Calculated properties

formula	system	theory	remark	share of the conduction band edge on V [%]	spin splitting of the conduction band edge (minority minus majority) [eV]
4H-SiC (P63mc) doped with vanadium to 1.3×10²¹ cm⁻³ (2.78% of the carbon sites)	periodic array of neutral dopants, site beside 4 Si (hexagonal), at the undoped r2SCAN lattice, site symmetry m, no spin-orbit coupling	TASK on r2SCAN geometries	not checked against measurements; another form is close in energy, and other methods may prefer it	11	0.003